Calculated properties

Co₂Pb₅ [#166] (on the lattice of Pt2Pb5) was studied in PBEsol+DMFT, where its maximum PM-phase persistent d-shell moment equals 0.571 μ_B, its largest equal-time local magnetic moment of any d shell equals 1.518 μ_B and its quasiparticle mass enhancement 1/Z equals 1.664.
Within PBEsol+DMFT, Mn₃Se₄ [#227] is found to have a maximum PM-phase persistent d-shell moment of 4.257 μ_B and a largest equal-time local magnetic moment of any d shell of 4.331 μ_B.
VNi₆Ge₆ [#191] was studied in PBEsol+DMFT, where its maximum PM-phase persistent d-shell moment equals 1.463 μ_B, its largest equal-time local magnetic moment of any d shell equals 2.339 μ_B and its quasiparticle mass enhancement 1/Z equals 1.967.
Within PBEsol+DMFT, B20 RhSn (at 4.5 GPa) is found to have a maximum PM-phase persistent d-shell moment of 0.034 μ_B, a largest equal-time local magnetic moment of any d shell of 1.137 μ_B and a quasiparticle mass enhancement 1/Z of 1.091.